First-principles data

- Au3In in Fm-3m: DFT-PBEsol (remark: doubtful: the cell and its end members may not have kept one structure) energy of mixing from Au and In in the Im-3m structure -119.0 meV/atom
- In3Au in Fm-3m: DFT-r2SCAN (remark: doubtful: the cell and its end members may not have kept one structure) energy of mixing from Au and In in the Im-3m structure -14.19 meV/atom